compound	space group	case	method	remark	result
InSnSb	F-43m	on the lattice of AgSnSb	GGA-PBEsol	without LO-TO splitting	top zone-centre optical mode 150 cm-1
CoNi2Ga	P4/mmm	on the lattice of PtNi2Ga	LAK	-	DOS within ~0.2 eV of EF 0.588 states/eV per atom; average vF 3.422 10⁵ m/s; spin polarisation near the Fermi level -36.41 %; maximum site-projected spin moment 1.984 μB
La6As3P	Cm	+1.5% uniaxial strain along [100]	GGA-PBEsol	-	DOS within ~0.2 eV of EF 0.899 states/eV per atom; strain energy Es 0.966 meV atom⁻¹; σ_uniaxial (tensile > 0) 0.587 GPa
In3Ga5Se5S3	P3m1	+0.75% biaxial strain in the (0001) plane	rVV10	without LO-TO splitting	top zone-centre optical mode 289 cm-1
Sc3InO6	R-3	-	r2SCAN+D3(BJ)	-	average electron effective mass 1.05 m_0
Be2Cd2SeS3	Pm	-	r²SCAN	-	V/N 20.0 Å³ per atom
Sc6BiSb2S3	C2/m	-	AM05	-	V/N 20.8 Å³ per atom
V8Au	I4/mmm	+2% biaxial strain in the (001) plane, other dimensions held	HSE12	-	DOS within ~0.2 eV of EF 0.607 states/eV per atom; strain energy Es 15.12 meV atom⁻¹; avg. in-plane stress (+ = tension) 8.551 GPa